Calculated properties

GaSc4B3O12 in P-1
functional: MACE-MPA-0 (machine-learned potential)
K0: 64 GPa

SrAl2Sb2 (strontium aluminum antimonide) in R-3m
functional: DFT-PBEsol
K0: 46 GPa